DFT results

Compound	Space group	Case	Functional	Result
Cu	Fm3̄m, No. 225	ordered substitutional alloy with S occupying 1/16 of the Cu sites, Cu₁₅S (charge state 0, space group Im-3m)	RPBE	lattice constant a_avg expressed for the parent unit cell 3.696 Å
Ge	Fd3̄m, No. 227	ordered substitutional alloy with O occupying 1/16 of the Ge sites, neutral Ge₁₅O supercell, space group Imm2	DFT-PBEsol	lattice constant a_avg expressed for the parent unit cell 5.724 Å; mean host-cell lattice constant b 5.609 Å; c_avg (host-cell basis) 5.609 Å; average lattice angle α of the host cell 88.91 deg